First-principles data

We ran r2SCAN+rVV10 on tetragonal (P42/nmc) Hf0.5Zr0.5O2 with Te on 3.12% of the cation sites (stress-free, one quasi-random Zr16Hf15TeO64 cell) and found that its mean Z* of Te is 5.54 e, its mean Z* of Hf is 5.32 e, its mean Z* of Zr is 5.42 e and its mean Z* of O is -2.69 e. When polar o-HfO2 with 12.5% of the cations replaced by Te (0 GPa, Hf28Te4O64 quasirandom supercell, single configuration) is calculated with r2SCAN+rVV10, the mean Z* of Te is 5.54 e, the mean Z* of Hf is 5.27 e and the mean Z* of O is -2.65 e.